First-principles data

formula; symmetry; system; functional; DOS within ~0.4 eV of EF [states/eV per atom]; degree of spin polarisation around EF [%]; net spin magnetization integrated over the cell [μB]; maximum spin magnetic moment on a single atom [μB]
Ag3AsO4; No. 218; Mn_Ag center, sublattice concentration 1/12; LDA; 0.064; 14.24; 4.982; 4.496